Computed values

Compound  Symmetry  System  Functional  Remark  Result
Mn3TiO8  P63mc  -  r²SCAN+U and HSE06  -  elastic constant (C11) 302 GPa; elastic constant (C12) 94.2 GPa; elastic constant (C13) 89.7 GPa; elastic constant (C33) 213 GPa; elastic constant (C44) 68.2 GPa
Al<sub>3</sub>BN<sub>4</sub>  Cm  -  HSE  -  electronic permittivity 4.38; refractive index 2.09; birefringence 0.032; reflectance below the gap 0.125; electronic polarisability 9.39 Å³ per formula unit
ScHfB<sub>4</sub>  P6/mmm  -  PBEsol + SOC  -  plasma energy 5.4 eV; root mean square Fermi speed 0.70 ×10⁶ m/s; states of both spins at Fermi level 0.22 per eV per atom; electron phonon coupling lambda 0.24; transport electron phonon coupling 0.26; phonon energy below which half of the transport coupling lies 62 meV
AgRhS<sub>2</sub>  R-3m  -  HSE06 + SOC  -  undoped Seebeck coefficient (a, 900 K) -694 μV/K; undoped Seebeck coefficient (c, 900 K) -631 μV/K
Ca4AsPO  I4mm  -  r²SCAN  without LO-TO splitting  highest zone-center phonon frequency 445 cm⁻¹
D022 TiAl<sub>3</sub>  -  Al(2p) photoemission peak, reference: aluminium, in space group 225  r²SCAN  -  binding energy from the Fermi level 71.96 eV; binding energy shift -0.74 eV; initial state part of the shift -0.94 eV; screening part of the shift 0.20 eV
NbO<sub>2</sub>  P2<sub>1</sub>/c  -  r²SCAN  -  mean phonon frequency (Nb) 239 cm-1; mean phonon frequency (O) 429 cm-1
BiMgO<sub>3</sub>  R3  -  r²SCAN  -  static dielectric constant 21